| Compound | Symmetry | Case | Functional | Remark | Result |
|---|---|---|---|---|---|
| SiGe (F-43m) with B on 3.7% of the Si sites (8.7×10²⁰ cm⁻³) | - | ordered alloy, periodic array of neutral dopants, at the undoped r2SCAN lattice, no spin-orbit coupling | LAK on r²SCAN geometries | the same calculation in HSE06 missed its lab check | calculated doping-induced band gap change between the host-like band edges -0.017 eV |
| gaseous Fe(dmbd) | - | name: (2,3-dimethylbutadiene)iron | binary-encounter-Bethe (BEB) theory on Hartree-Fock orbitals with an ωB97M-V threshold | not checked against measurements; its ionization threshold is unsure; Hartree-Fock's electronic state may differ from DFT's | total electron-impact ionization cross section at 8 eV 0.505 Å²; total electron-impact ionization cross section at 10 eV 1.45 Å²; total electron-impact ionization cross section at 12 eV 2.32 Å²; total electron-impact ionization cross section at 15 eV 3.93 Å²; total electron-impact ionization cross section at 20 eV 7.54 Å²; total electron-impact ionization cross section at 30 eV 12.8 Å² |
| bare Cu(111) surface | - | reaction Zr(NMe2)4 → C8H23N4Zr* + H* (by C-H scission; Zr(NMe2)4 = tetrakis(dimethylamido)zirconium), A = 0.88 nm² per cell | r²SCAN+rVV10 | crowded by its periodic images | q_Bader of the reacting Cu atom at the transition state 0.06 e; q_Bader of the reacting C atom at the transition state 0.57 e; q_Bader of the reacting H atom at the transition state -0.22 e |
| gas-phase reaction Al(C2H5)2(dmap) → Al(C2H5)(dmap) + C2H5 | - | dmap: 1-dimethylamino-2-propoxide | r²SCAN-D4//PBE0-D3(BJ) | not checked against measurements | ΔrH(298 K) 306.0 kJ mol⁻¹ |
| decomposition of chemisorbed or physisorbed AlH2F to surface-bound AlH2 and F on Al/Ir-terminated IrAl(110) | - | - | harmonic transition-state theory on r²SCAN+rVV10//rev-vdW-DF2 | the same calculation in rev-vdW-DF2 missed its lab check on barriers; a bond is so stretched that an adsorbate may be little more than its pieces; the saddle has no imaginary mode on a rigid slab | log₁₀ of the forward rate constant kf (s⁻¹) at 200 °C -5.4; log₁₀ of the forward rate constant kf (s⁻¹) at 300 °C -2.3; log₁₀ of the forward rate constant kf (s⁻¹) at 400 °C -0.1; common logarithm of the rate constant of the back reaction in s⁻¹ per site, at 300 °C and unit coverages 11.9 |
| Ag(111) whose terrace holds 0.9 Cl atoms per nm² | - | etch step *AgCl + *Cl → AgCl2(g) (the Ag is an adatom, and takes Cl from the terrace), surface area of 1.15 nm² per cell | transition-state theory on rev-vdW-DF2//r²SCAN+rVV10 | not checked against measurements; the products lie above the transition state; the saddle may be that of another motion | log10(k [s⁻¹]) of the activated step at 25 °C 11.4; log10(k [s⁻¹]) of the activated step at 250 °C 11.8; log10(k [s⁻¹]) of the activated step at 600 °C 12.1 |
| an isolated pair of neutral C and Tl atoms | - | lowest electronic state found, head-on collision, by centre-of-mass energy | scalar-relativistic LDA | not checked against measurements; lacks spin-orbit coupling, which matters here | minimum interatomic separation R_min in a collision at 1 eV 1.561 Å; minimum interatomic separation R_min in a collision at 3 eV 1.483 Å; minimum interatomic separation R_min in a collision at 10 eV 1.327 Å; minimum interatomic separation R_min in a collision at 30 eV 1.127 Å; minimum interatomic separation R_min in a collision at 100 eV 0.881 Å |
| gallium nitride | P63mc | WZ structure, constant hydrostatic P = 8 GPa, tension ∥ [0001], other σij relaxed, σ and ε referenced to the hydrostatic state at P | r2SCAN | - | volume strain εV in tension at ε = 1% 0.6 %; volume strain εV in tension at ε = 2.5% 1.4 %; volume strain εV in tension at ε = 5% 3.0 %; volume strain εV in tension at ε = 7.5% 4.7 %; volume strain εV in tension at ε = 10% 6.6 %; volume strain εV in tension at ε = 12.5% 8.6 % |
| decomposition of adsorbed CH3CO to adsorbed CH3 and adsorbed CO on the Mo(321) surface | - | - | harmonic transition-state theory on RPBE//rev-vdW-DF2 | - | log₁₀ of the forward rate constant kf (s⁻¹) at 200 °C 2.0; log₁₀ of the forward rate constant kf (s⁻¹) at 300 °C 4.0; log₁₀ of the forward rate constant kf (s⁻¹) at 400 °C 5.5; common logarithm of the rate constant of the back reaction in s⁻¹ per site, at 300 °C and unit coverages -0.9 |
| low-density non-crystalline InGaZnO4 (mass density 4.75 g/cm³) | - | O atom (bonded to 2 In and 1 Zn at 1.94 to 2.11 Å), sample 6, generated by quenching, no defect introduced | r²SCAN with semicore states | such values missed their lab check; a learned potential made the glass | oxygen-17 quadrupolar coupling C_Q 5.59 MHz |
| surface reaction AlF* + H* = Al* + HF* on the Al/Co-terminated (110) facet of CoAl | - | - | optB88-vdW//rev-vdW-DF2 | the same calculation in rev-vdW-DF2 missed its lab check; the top lies below the separated reactants or products | reaction barrier referenced to the separately adsorbed reactants 2.71 eV |
| Ni(CH3NC(CH3)NCH2)(Me-amd) adsorbed on Ni-terminated δ-Ni2Si(100) (axes b < a < c) | - | Me-amd: N,N'-dimethylacetamidinate | r²SCAN+rVV10//rev-vdW-DF2 | the same calculation in rev-vdW-DF2 missed its lab check | E_form using solid Ni and CH4, NH3 and H2 gases as references 7.40 eV |
| a-Ga2O3 | - | O atom (bonded to 3 Ga; 2.72 Å from the defect) at an O vacancy holding two H (charge +2; as one H on metal and a hydroxyl; the missing O was bonded to 3 Ga; nearest metals Ga at 1.8 Å, Ga at 1.9 Å, Ga at 2.4 Å, Ga at 3.1 Å and Ga at 3.5 Å) | HSE06 on r²SCAN geometries | such values missed their lab check; a learned potential made the glass | oxygen-17 quadrupolar coupling C_Q 4.96 MHz |
| free-standing (010) slab of monoclinic (P21/c) ZrO2 with 6 cation layers | - | 27 Å² surface cell, 2 NH3 added to each of the top and bottom faces | r²SCAN+rVV10 | not checked against measurements; sensitive to the arrangement of H; the k-mesh can miss a band edge | bulk-referenced electron affinity (average of the two surfaces) 0.68 eV |
| reaction Co(cyclo[CCHCHCHCH])* → Co* + cyclo[CCHCHCHCH]* on Co/Si-terminated CoSi(100) precovered with 15.4 Si per nm² | - | in-plane cell area 1.17 nm² | harmonic transition-state theory on RPBE//rev-vdW-DF2 | the surface itself rearranges; the layer rearranges into a higher form than its reference, and a lower one may exist; the barrier may be too high, as the path starts above the reactants' lowest state; the saddle has no imaginary mode on a rigid slab | common logarithm of the rate constant of the back reaction in s⁻¹ per site, at 300 °C and unit coverages -5.1 |
| pristine Rh(111) | - | C atom (bonded to 3 H and Si; one of 3 alike) of intact adsorbed SiMe3Cl, surface coverage 1.01 nm⁻² | RPBE ΔSCF on r²SCAN+rVV10 geometries | not checked against measurements; at best metastable, as a reacted form is lower; the hole is probably overscreened in this small cell | C 1s CLS (reference: C bonded to 3 H and Si in gaseous SiMe3Cl, adsorbate-free surface WF added) -1.03 eV |
| MoSi2 | I4/mmm | W migration by the vacancy mechanism, on Mo's site, paired with a vacancy of Mo | optB86b-vdW on r²SCAN geometries | the same calculation in r2SCAN missed its lab check; may not be converged with the cell's size; a structure wasn't relaxed in its final electronic state | Ea for diffusion at constant cv 6.26 eV |
| amorphous 2:2:1 indium-gallium-zinc oxide | - | O atom (bonded to 1 In, 1 Ga and 1 Zn; 2.29 Å from the defect) at interstitial H (charge +1; as a hydroxyl; nearest metals In at 2.6 Å, In at 2.8 Å, In at 2.9 Å, In at 3.0 Å and Ga at 3.1 Å) | r2SCAN | such values missed their lab check; a learned potential made the glass | oxygen-17 quadrupolar coupling C_Q 5.36 MHz; asymmetry ηQ of the quadrupole coupling tensor 0.06 |
| gas-phase dissociative ionization e⁻ + HfCp2H → HfCpH⁺ + Cp + 2 e⁻ | - | - | PBE0-D3(BJ)//ωB97X-D3(BJ) | not checked against measurements | thermodynamic energy threshold E_thr at 0 K 10.95 eV |
| uncharged aqueous species [Ni(C4H5NO4)(H2O)3] | - | octahedral, triplet, ligand bound by 1 amine N and 2 carboxyl O; ligand, in any protonation state: iminodiacetate | ωB97M-V/SMD//B3LYP-D4 with 12 explicit outer waters | - | net intrinsic atomic orbital charge of the outer-sphere water molecules -0.07 e |
| zinc-blende InAs | F-43m | Ge on In's site, with the pure elements as reservoirs | rev-vdW-DF2 with HSE06 band edges | not checked against measurements | defect formation energy with EF halfway between the VBM and CBM 0.23 eV; lowest-formation-energy charge state at midgap 1 e |
| monoclinic hafnium oxide | - | S_O, charge +1, spin 1/2, on the O site with 3 Hf at a mean 2.08 Å, about C1 symmetry, nucleus: O with 4 Hf at 2.16 to 2.28 Å, 2.82 Å from the atom with the most spin | r²SCAN on HSE06 geometries | this charge is never the stable one; in a test radical the isotropic part was over 25% off the all-electron value | isotropic part of the ¹⁷O hyperfine tensor -20.7 MHz; anisotropic part b of the ¹⁷O hyperfine interaction (A∥ = a_iso + 2b) -8.51 MHz |
| cubic yttrium oxide | - | diffusion of the Si_Y-V_Y complex, path: the lowest for long-range travel, charge -2 | HSE06 | a rival form or path lies close; not checked against measurements | activation volume for migration (positive when the barrier increases with pressure) -6.3 Å^3; biaxial strain sensitivity of the activation energy for migration, (001) plane, tension positive, signed minimum over orientations -24 meV/%; biaxial strain sensitivity of the activation energy for migration, (001) plane, tension positive, signed maximum over orientations 188 meV/%; smallest signed change in migration barrier per unit tensile strain over all orientations, uniaxial stress along [110] -43 meV/%; max. dE_m/dε over orientations (uniaxial stress ∥ [110], tensile ε > 0) 190 meV/% |
| beta-Si3N4 | P63/m | Sb on N's site, charge -1, spin 1/2, on the N site with 3 Si at a mean 1.74 Å, about Cs symmetry, nucleus: N with 3 Si at 1.73 to 1.77 Å, 3.09 Å from the atom with the most spin | DD-PBE0 on HSE06 geometries | this charge is never the stable one | ¹⁴N isotropic hyperfine coupling constant 25.9 MHz; nitrogen-14 anisotropic hyperfine parameter (A∥ − a)/2 1.78 MHz; ¹⁴N NQCC -2.28 MHz; local spin population from Voronoi analysis 0.057 electrons |
| bare Ru(0001) surface | - | reaction [C5H5N]* + Ru(dmbd)(CO)3 → [C5H5N]Ru(dmbd)(CO)2* + CO (Ru(dmbd)(CO)3 = tricarbonyl(2,3-dimethylbutadiene)ruthenium) at a full inhibitor layer of pyridine (bound by pyridine → pyridine*; 2.5 per nm²), A = 1.57 nm² per cell | r²SCAN+rVV10 | not checked against measurements; from a constrained structure, not a true saddle | TS energy relative to separated reactants 0.84 eV; activation energy from the adsorbed state 1.60 eV |
| a-InZnO (In:Zn = 2:1) | - | In atom (bonded to 5 O and 1 H; to 5 O without the defect; 1.92 Å from the defect) at interstitial H (charge -1; as H on metal; nearest metals In at 1.9 Å, In at 1.9 Å, In at 3.0 Å, In at 3.1 Å and In at 3.4 Å) | LAK on r²SCAN geometries | such values missed their lab check, which had only other elements; a learned potential made the glass; the structure isn't a minimum in HSE06; usually not the lowest form at this charge | nuclear quadrupole interaction constant C_Q(¹¹⁵In) 256 MHz |
| an isolated pair of neutral Kr and Sb atoms | - | lowest electronic state found, spin-unrestricted | scalar-relativistic r²SCAN | - | Nα − Nβ at R = 0.3 Å 3; Nα − Nβ at R = 0.35 Å 3; Nα − Nβ at R = 0.4 Å 3; Nα − Nβ at R = 0.45 Å 5; Nα − Nβ at R = 0.5 Å 5; Nα − Nβ at R = 0.6 Å 5 |
| gas-phase reaction InEt3 + HF → InEt2F + C2H6 | - | - | ωB97M(2)//PBE0-D3(BJ) | not checked against measurements; the reactants first form a complex; the barrier from the reactants' complex may be much higher | enthalpy of activation at 298 K (one step, relative to separated reactants) -1.5 kJ mol⁻¹ |
| O-vacancy defect near the interface of an amorphous HfO2 film on amorphous InGa3Zn2O8 | - | layer: amorphous InGa3Zn2O8, distance from interface 1: 6.3 Å, bonded atoms: 2 Ga + 1 In | TASK | one site in one model; a nearby site is lower; a lower state of another sort isn't counted; a lower structure may be missing; the same calculation in HSE06 missed its lab check | effective correlation energy U_eff at charge state +1 -1.23 eV |
| Si(111):H (1 H per top Si) | - | etch step (*Si)SiHCl2 + H2O(g) → *SiH + SiHCl2(OH)(g) (H2O breaking the last Si-Si back bond), simulation cell of 1.15 nm² | transition-state theory on HSE06-D3(BJ)//r²SCAN+rVV10 with a ωB97M-V cluster correction | r2SCAN+rVV10 missed its lab check on barriers | log10(r/s⁻¹) for barrier crossing per vacant site from the gas at 1 Torr and 25 °C -21.1; log10(r/s⁻¹) for barrier crossing per vacant site from the gas at 1 Torr and 250 °C -11.0; log10(r/s⁻¹) for barrier crossing per vacant site from the gas at 1 Torr and 600 °C -5.5; log10(k/s⁻¹) for barrier crossing from the adsorbed state at 25 °C -15.2; log10(k/s⁻¹) for barrier crossing from the adsorbed state at 250 °C -4.2 |
| prereaction complex for gas-phase formation of Ta(CH3O)I4 and HI from TaI5 and CH3OH by protonolysis | - | multiplicity: singlet | ωB97X-D3(BJ) | - | separation of the hydrogen and iodine atoms between which the reaction forms a bond 2.75 Å; Mayer bond order of the H–I bond formed in the reaction 0.03 |
| Ir | Fm-3m | interstitial P, most stable site, P next to 6 Ir, P taken from P2 gas | r²SCAN+rVV10 on rescaled r²SCAN geometries | not checked against measurements; the small cell strains the interstitial, raising its energy | solution energy without ZPE correction 2.27 eV; dissolution energy with r2SCAN zero-point correction 2.34 eV |